Simulation summary

| compound | symmetry | system | method | lowest zone-center optical phonon frequency (negative if imaginary) [1/cm] |
|---|---|---|---|---|
| TaW2S4 | C2/m | on the lattice of VW2S4 | DFT (PBEsol) | 132.5 |